Simulation summary

A substitutional B dopant neighboring H in an interstitial position in Si (silicon) (lowest formation energy configuration for each q) was studied in HSE06, where its lowest eigenvalue of the elastic dipole tensor in charge state 0 (positive for lattice expansion) equals -6.3 eV, its intermediate eigenvalue of the elastic dipole tensor in charge state 0 (positive for lattice expansion) equals -6.3 eV and its maximum eigenvalue of the elastic dipole tensor P$_{ij}$ for q = 0 (positive = expansive) equals -0.3 eV.
Fe in an interstitial position in 4H-silicon carbide (lowest formation energy configuration for each q) was studied in HSE06 (remark: not checked against measurements), where its lowest diagonal component of the elastic dipole tensor in its principal axes, for charge state +2 and a Fermi level at the valence band edge (positive if it swells the crystal) equals -1.8 eV, its middle eigenvalue of the elastic dipole tensor, charge state +2, E$_{F}$ at the valence band maximum (positive for lattice expansion) equals 11.8 eV and its largest eigenvalue of the defect force-dipole tensor at charge +2, with the Fermi level at the valence band edge (positive when the defect expands the lattice) equals 11.8 eV.
A Fe-for-Si substitution in Si$_{2}$N$_{2}$O (disilicon dinitride oxide) in Cmc2$_{1}$ (lowest formation energy configuration for each q) was studied in DD-r2SCAN (remark: the supercell may bias an open shell's anisotropy; not checked against measurements), where its lowest diagonal component of the elastic dipole tensor in its principal axes, for charge state -1 and a Fermi level at the valence band edge (positive if it swells the crystal) equals 7.3 eV, its middle eigenvalue of the elastic dipole tensor, charge state -1, E$_{F}$ at the valence band maximum (positive for lattice expansion) equals 11.3 eV and its largest eigenvalue of the defect force-dipole tensor at charge -1, with the Fermi level at the valence band edge (positive when the defect expands the lattice) equals 14.4 eV.
Within DD-r2SCAN, a Mg-for-Hf substitution neighboring a N-for-O substitution in ordered Hf$_{0.5}$Zr$_{0.5}$O$_{2}$ in Pc (ordered alloy, ground-state structure in each charge state) (remark: not checked against measurements) is found to have a lowest diagonal component of the elastic dipole tensor in its principal axes, for charge state +3 and a Fermi level at the valence band edge (positive if it swells the crystal) of 3.5 eV, a middle eigenvalue of the elastic dipole tensor, charge state +3, E$_{F}$ at the valence band maximum (positive for lattice expansion) of 6.8 eV and a largest eigenvalue of the defect force-dipole tensor at charge +3, with the Fermi level at the valence band edge (positive when the defect expands the lattice) of 17.5 eV.
Within DD-r2SCAN, a Ge-for-Ti substitution in anatase titanium dioxide (lowest formation energy configuration for each q) (remark: the supercell may bias an open shell's anisotropy; not checked against measurements) is found to have a lowest diagonal component of the elastic dipole tensor in its principal axes, for charge state +1 and a Fermi level at the valence band edge (positive if it swells the crystal) of -3.8 eV, a middle eigenvalue of the elastic dipole tensor, charge state +1, E$_{F}$ at the valence band maximum (positive for lattice expansion) of -0.9 eV and a largest eigenvalue of the defect force-dipole tensor at charge +1, with the Fermi level at the valence band edge (positive when the defect expands the lattice) of 0.1 eV.
Within HSE06, a F-for-O substitution neighboring F in an interstitial position in monoclinic hafnium oxide in P2$_{1}$/c (lowest formation energy configuration for each q) (remark: not checked against measurements) is found to have a lowest eigenvalue of the elastic dipole tensor in charge state 0 (positive for lattice expansion) of -2.2 eV, an intermediate eigenvalue of the elastic dipole tensor in charge state 0 (positive for lattice expansion) of 2.4 eV and a maximum eigenvalue of the elastic dipole tensor P$_{ij}$ for q = 0 (positive = expansive) of 5.0 eV.
Within DD-r2SCAN, an Os-for-Ga substitution in monoclinic gallium oxide (lowest formation energy configuration for each q) (remark: the supercell may bias an open shell's anisotropy; not checked against measurements) is found to have a lowest diagonal component of the elastic dipole tensor in its principal axes, for charge state +2 and a Fermi level at the valence band edge (positive if it swells the crystal) of 3.0 eV, a middle eigenvalue of the elastic dipole tensor, charge state +2, E$_{F}$ at the valence band maximum (positive for lattice expansion) of 5.7 eV and a largest eigenvalue of the defect force-dipole tensor at charge +2, with the Fermi level at the valence band edge (positive when the defect expands the lattice) of 7.2 eV.
H in an interstitial position neighboring an O interstitial in A-lanthanum oxide (lowest formation energy configuration for each q) was studied in r2SCAN (remark: not checked against measurements), where its lowest diagonal component of the elastic dipole tensor in its principal axes, for charge state +1 and a Fermi level at the valence band edge (positive if it swells the crystal) equals 9.1 eV, its middle eigenvalue of the elastic dipole tensor, charge state +1, E$_{F}$ at the valence band maximum (positive for lattice expansion) equals 16.1 eV and its largest eigenvalue of the defect force-dipole tensor at charge +1, with the Fermi level at the valence band edge (positive when the defect expands the lattice) equals 20.9 eV.
A B-for-Ga substitution neighboring Li in an interstitial position in GaN (gallium nitride) (lowest formation energy configuration for each q) was studied in HSE06 (remark: not checked against measurements), where its lowest diagonal component of the elastic dipole tensor in its principal axes, for charge state +1 and a Fermi level at the valence band edge (positive if it swells the crystal) equals -13.1 eV, its middle eigenvalue of the elastic dipole tensor, charge state +1, E$_{F}$ at the valence band maximum (positive for lattice expansion) equals -9.1 eV and its largest eigenvalue of the defect force-dipole tensor at charge +1, with the Fermi level at the valence band edge (positive when the defect expands the lattice) equals -8.6 eV.
Hg on Zr's site in monoclinic ZrO2 in P21/c (in its lowest form at each charge) was studied in HSE06 (remark: not checked against measurements), where its lowest diagonal component of the elastic dipole tensor in its principal axes, for charge state -2 and a Fermi level at the valence band edge (positive if it swells the crystal) equals 6.2 eV, its middle eigenvalue of the elastic dipole tensor, charge state -2, E$_{F}$ at the valence band maximum (positive for lattice expansion) equals 13.2 eV and its largest eigenvalue of the defect force-dipole tensor at charge -2, with the Fermi level at the valence band edge (positive when the defect expands the lattice) equals 18.4 eV.
Within r2SCAN, Mg on Mo's site in alpha-MoSi2 in I4/mmm (remark: not checked against measurements) is found to have a minimum principal component of the elastic dipole tensor (positive = expansive) of 7.0 eV, a middle principal value of the elastic dipole tensor P$_{ij}$ (positive = expands the crystal) of 8.2 eV and a largest eigenvalue of the defect force-dipole tensor (positive when the defect expands the lattice) of 8.2 eV.
Within r2SCAN, a vanadium-for-In substitution in c-indium oxide (lowest formation energy configuration for each q) (remark: not checked against measurements) is found to have a lowest diagonal component of the elastic dipole tensor in its principal axes, for charge state +2 and a Fermi level at the valence band edge (positive if it swells the crystal) of -7.5 eV, a middle eigenvalue of the elastic dipole tensor, charge state +2, E$_{F}$ at the valence band maximum (positive for lattice expansion) of -7.4 eV and a largest eigenvalue of the defect force-dipole tensor at charge +2, with the Fermi level at the valence band edge (positive when the defect expands the lattice) of -3.9 eV.
A P-for-O substitution in sapphire (alumina) (lowest formation energy configuration for each q) was studied in HSE06 (remark: the supercell may bias an open shell's anisotropy; not checked against measurements), where its lowest eigenvalue of the elastic dipole tensor in charge state 0 (positive for lattice expansion) equals 15.3 eV, its intermediate eigenvalue of the elastic dipole tensor in charge state 0 (positive for lattice expansion) equals 27.9 eV and its maximum eigenvalue of the elastic dipole tensor P$_{ij}$ for q = 0 (positive = expansive) equals 36.8 eV.
Within HSE06, a Mn-for-Si substitution in zinc blende Si$_{0.5}$Ge$_{0.5}$ in F$\bar{4}$3m (ordered alloy, ground-state structure in each charge state) (remark: not checked against measurements) is found to have a lowest diagonal component of the elastic dipole tensor in its principal axes, for charge state -1 and a Fermi level at the valence band edge (positive if it swells the crystal) of -1.4 eV, a middle eigenvalue of the elastic dipole tensor, charge state -1, E$_{F}$ at the valence band maximum (positive for lattice expansion) of 6.7 eV and a largest eigenvalue of the defect force-dipole tensor at charge -1, with the Fermi level at the valence band edge (positive when the defect expands the lattice) of 6.7 eV.
Within HSE06, interstitial O in α-quartz SiO2 in P3221 (in its lowest form at each charge) (remark: not checked against measurements) is found to have a lowest diagonal component of the elastic dipole tensor in its principal axes, for charge state -2 and a Fermi level at the valence band edge (positive if it swells the crystal) of -1.3 eV, a middle eigenvalue of the elastic dipole tensor, charge state -2, E$_{F}$ at the valence band maximum (positive for lattice expansion) of 7.6 eV and a largest eigenvalue of the defect force-dipole tensor at charge -2, with the Fermi level at the valence band edge (positive when the defect expands the lattice) of 8.5 eV.
A C-for-As substitution neighboring an O-for-As substitution in AlAs (aluminum arsenide) (lowest formation energy configuration for each q) was studied in r2SCAN (remark: not checked against measurements), where its lowest eigenvalue of the elastic dipole tensor in charge state 0 (positive for lattice expansion) equals -27.5 eV, its intermediate eigenvalue of the elastic dipole tensor in charge state 0 (positive for lattice expansion) equals -27.4 eV and its maximum eigenvalue of the elastic dipole tensor P$_{ij}$ for q = 0 (positive = expansive) equals -12.7 eV.
A W-for-Al substitution in AlN (aluminum nitride) (lowest formation energy configuration for each q) was studied in r2SCAN (remark: not checked against measurements), where its lowest diagonal component of the elastic dipole tensor in its principal axes, for charge state +2 and a Fermi level at the valence band edge (positive if it swells the crystal) equals 2.0 eV, its middle eigenvalue of the elastic dipole tensor, charge state +2, E$_{F}$ at the valence band maximum (positive for lattice expansion) equals 4.4 eV and its largest eigenvalue of the defect force-dipole tensor at charge +2, with the Fermi level at the valence band edge (positive when the defect expands the lattice) equals 15.2 eV.
A Li-for-Zn substitution neighboring a W-for-In substitution in InGaZnO$_{4}$ (IGZO) in P2/m (no cation disorder, lowest-energy defect geometry at each charge) was studied in r2SCAN (remark: the supercell may bias an open shell's anisotropy; not checked against measurements), where its lowest eigenvalue of the elastic dipole tensor in charge state 0 (positive for lattice expansion) equals -6.8 eV, its intermediate eigenvalue of the elastic dipole tensor in charge state 0 (positive for lattice expansion) equals -5.4 eV and its maximum eigenvalue of the elastic dipole tensor P$_{ij}$ for q = 0 (positive = expansive) equals -3.7 eV.
A N-for-O substitution in rhombohedral lanthanum aluminate (lowest formation energy configuration for each q) was studied in HSE06 (remark: rough, as the host's stress is far from linear; not checked against measurements), where its lowest diagonal component of the elastic dipole tensor in its principal axes, for charge state +3 and a Fermi level at the valence band edge (positive if it swells the crystal) equals 11.0 eV, its middle eigenvalue of the elastic dipole tensor, charge state +3, E$_{F}$ at the valence band maximum (positive for lattice expansion) equals 11.1 eV and its largest eigenvalue of the defect force-dipole tensor at charge +3, with the Fermi level at the valence band edge (positive when the defect expands the lattice) equals 29.3 eV.
Within PBEsol, a Li-for-Al substitution in θ-copper dialuminide in I4/mcm (remark: not checked against measurements) is found to have a minimum principal component of the elastic dipole tensor (positive = expansive) of -1.9 eV, a middle principal value of the elastic dipole tensor P$_{ij}$ (positive = expands the crystal) of -0.7 eV and a largest eigenvalue of the defect force-dipole tensor (positive when the defect expands the lattice) of 1.3 eV.
A Mo-for-Ge substitution in rutile germanium dioxide in P4$_{2}$/mnm (lowest formation energy configuration for each q) was studied in DD-r2SCAN (remark: the supercell may bias an open shell's anisotropy; not checked against measurements), where its lowest diagonal component of the elastic dipole tensor in its principal axes, for charge state +1 and a Fermi level at the valence band edge (positive if it swells the crystal) equals 7.6 eV, its middle eigenvalue of the elastic dipole tensor, charge state +1, E$_{F}$ at the valence band maximum (positive for lattice expansion) equals 8.0 eV and its largest eigenvalue of the defect force-dipole tensor at charge +1, with the Fermi level at the valence band edge (positive when the defect expands the lattice) equals 15.5 eV.
A P-for-O substitution in MgO (magnesium oxide) (lowest formation energy configuration for each q) was studied in HSE06 (remark: the supercell may bias an open shell's anisotropy; not checked against measurements), where its lowest diagonal component of the elastic dipole tensor in its principal axes, for charge state +1 and a Fermi level at the valence band edge (positive if it swells the crystal) equals 16.3 eV, its middle eigenvalue of the elastic dipole tensor, charge state +1, E$_{F}$ at the valence band maximum (positive for lattice expansion) equals 16.3 eV and its largest eigenvalue of the defect force-dipole tensor at charge +1, with the Fermi level at the valence band edge (positive when the defect expands the lattice) equals 26.2 eV.
A B interstitial in BN (boron nitride) in F$\bar{4}$3m (lowest formation energy configuration for each q) was studied in r2SCAN (remark: not checked against measurements), where its lowest eigenvalue of the elastic dipole tensor in charge state 0 (positive for lattice expansion) equals 20.0 eV, its intermediate eigenvalue of the elastic dipole tensor in charge state 0 (positive for lattice expansion) equals 28.6 eV and its maximum eigenvalue of the elastic dipole tensor P$_{ij}$ for q = 0 (positive = expansive) equals 44.1 eV.
Within DD-r2SCAN, a vacancy on the Zn sublattice neighboring H in an interstitial position in ZnO (zinc oxide) (lowest formation energy configuration for each q) (remark: not checked against measurements) is found to have a lowest diagonal component of the elastic dipole tensor in its principal axes, for charge state +1 and a Fermi level at the valence band edge (positive if it swells the crystal) of 3.6 eV, a middle eigenvalue of the elastic dipole tensor, charge state +1, E$_{F}$ at the valence band maximum (positive for lattice expansion) of 6.6 eV and a largest eigenvalue of the defect force-dipole tensor at charge +1, with the Fermi level at the valence band edge (positive when the defect expands the lattice) of 7.1 eV.
Within r2SCAN, H in an interstitial position in diamond (carbon) (lowest formation energy configuration for each q) is found to have a lowest eigenvalue of the elastic dipole tensor in charge state 0 (positive for lattice expansion) of 3.4 eV, an intermediate eigenvalue of the elastic dipole tensor in charge state 0 (positive for lattice expansion) of 3.4 eV and a maximum eigenvalue of the elastic dipole tensor P$_{ij}$ for q = 0 (positive = expansive) of 35.2 eV.
H in an interstitial position neighboring O in an interstitial position in Ge (germanium) (lowest formation energy configuration for each q) was studied in r2SCAN, where its lowest diagonal component of the elastic dipole tensor in its principal axes, for charge state +1 and a Fermi level at the valence band edge (positive if it swells the crystal) equals 4.4 eV, its middle eigenvalue of the elastic dipole tensor, charge state +1, E$_{F}$ at the valence band maximum (positive for lattice expansion) equals 5.2 eV and its largest eigenvalue of the defect force-dipole tensor at charge +1, with the Fermi level at the valence band edge (positive when the defect expands the lattice) equals 16.9 eV.
A B-for-Si substitution neighboring an O-for-N substitution in β-silicon nitride in P6$_{3}$/m (lowest formation energy configuration for each q) was studied in r2SCAN (remark: the pair may not be bound; not checked against measurements), where its lowest diagonal component of the elastic dipole tensor in its principal axes, for charge state -2 and a Fermi level at the valence band edge (positive if it swells the crystal) equals -16.7 eV, its middle eigenvalue of the elastic dipole tensor, charge state -2, E$_{F}$ at the valence band maximum (positive for lattice expansion) equals -11.9 eV and its largest eigenvalue of the defect force-dipole tensor at charge -2, with the Fermi level at the valence band edge (positive when the defect expands the lattice) equals 8.4 eV.
A substitutional Cd dopant in Ru (ruthenium) was studied in r2SCAN (remark: the same calculation in PBEsol missed its lab check), where its minimum principal component of the elastic dipole tensor (positive = expansive) equals 8.9 eV, its middle principal value of the elastic dipole tensor P$_{ij}$ (positive = expands the crystal) equals 8.9 eV and its largest eigenvalue of the defect force-dipole tensor (positive when the defect expands the lattice) equals 13.7 eV.
Mg in an interstitial position in cubic yttrium oxide in Ia$\bar{3}$ (minimum-energy geometry along the jump path) was studied in HSE06 (remark: a rival form or path lies close; not checked against measurements), where its lowest diagonal component of the elastic dipole tensor in its principal axes, for charge state +2 and a Fermi level at the valence band edge (positive if it swells the crystal) equals 8.4 eV, its middle eigenvalue of the elastic dipole tensor, charge state +2, E$_{F}$ at the valence band maximum (positive for lattice expansion) equals 9.3 eV and its largest eigenvalue of the defect force-dipole tensor at charge +2, with the Fermi level at the valence band edge (positive when the defect expands the lattice) equals 11.7 eV.